First-principles data

Compound	System	Functional	Remark	Result
W (110), bare	reaction HfCl4 → HfCl3* + Cl* at a full inhibitor layer of butylphosphonic acid (bound by BuPO3H2 → PC4H10O3* + ½ H2; 5.4 per nm²), less one molecule per cell,, 1.48 nm² surface unit cell	optB88-vdW//r2SCAN+rVV10	not checked against measurements; the inhibitors move aside, over an unknown barrier; the reference layer relaxed to a lower form	ΔE_rxn (separated reactants → adsorbed products) -0.37 eV
HfO2:Ce in the polar orthorhombic phase at 12.5% cation substitution, the dopants filling adjacent (100) cation planes in turn	σ = 0, Hf28Ce4O64 supercell	DFT (LDA)	not checked against measurements	arithmetic mean of the Voigt and Reuss bulk moduli 223 GPa; G_H 109 GPa
one gallium atom on free-standing monolayer 1H-WS2 with one tungsten vacancy	-	rev-vdW-DF2 on r2SCAN+rVV10 geometries	the same calculation in r2SCAN+rVV10 missed its lab check	maximum binding energy over all sites, relative to the free atom (positive = bound) 4.42 eV; lowest-energy-site energy with respect to an adatom on the pristine monolayer -3.54 eV
am-SiO2 with a surface OH concentration of 4.1 per nm²	C atom (in a molecule with no bond to the surface; bonded to H and 2 C; one of 4 alike) of intact adsorbed benzotriazole, coverage 0.69 × 10¹⁴ cm⁻²	r2SCAN ΔSCF on r2SCAN+rVV10 geometries	its lab check passed, but had no case like this; one small patch, and a learned potential made the glass; the surface is metastable, as it has a lower form	C 1s XPS peak position on a binding-energy scale zeroed at the adsorbate-free surface's vacuum level and calibrated with one measured line 290.05 eV
a-In-Ga-Zn-O (In:Ga:Zn = 1:4:1) containing an O_i defect	at a site where it rests at charge 0 as a peroxide ion, with O bonded to Ga at 1.85 Å, and O bonded to Ga at 1.87 Å, Ga at 2.26 Å	HSE06 (relaxed in HSE06)	a learned potential made the glass; not checked against measurements, and a related check on crystals missed; one site in one model; includes a lasting rearrangement of the glass; a lower form of another sort isn't counted	effective electron correlation energy (U) -1.13 eV
free pair of neutral vanadium and barium atoms	lowest-energy electronic solution found, vs. two non-interacting atoms	scalar-relativistic Hartree-Fock	not checked against measurements	interatomic potential at 0.7 Å 650.7 eV; interatomic potential at 0.8 Å 414.1 eV; interatomic potential at 0.9 Å 273.4 eV; interatomic potential at 1 Å 179.3 eV; interatomic potential at 1.1 Å 118.4 eV; interatomic potential at 1.2 Å 80.57 eV
gas-phase reaction VO(OiPr)3 + NH3 → VO(NH2)(OiPr)2 + iPrOH	-	transition-state theory on r2SCAN-D4//PBE0-D3(BJ)	not checked against measurements; the barrier from the reactants' complex may be much higher	log10 of the effective first-order rate constant in s⁻¹ for 100 Pa of coreactant at 200 °C -5.5; log10 of the effective first-order rate constant in s⁻¹ for 100 Pa of coreactant at 300 °C -4.0; log10 of the effective first-order rate constant in s⁻¹ for 100 Pa of coreactant at 400 °C -2.9
isolated Al adatom on an (311)-oriented fcc Al surface	surface reconstruction not considered	DFT-PBEsol	the same calculation in r2SCAN missed its lab check; no saddle was resolved above the path's highest minimum; the saddle point is unconfirmed	barrier height for migration along the [0-11] direction 0.31 eV; diffusion activation energy (formation + migration) along [0-11] 0.55 eV